DFT results

crystal; case; method; remark; transition level above valence band of 4H-SiC (0/-1) [eV]
normal C-C bond near the interface between SiO2 and the polar faces of 4H-SiC (model 4); interface 1 (SiO2 on the silicon face, (0001), of 4H-SiC), 1.1 Å into the 4H-SiC; r2SCAN; "one site in one model; one charge is only metastable; the same calculation in HSE06 missed its lab check"; 3.75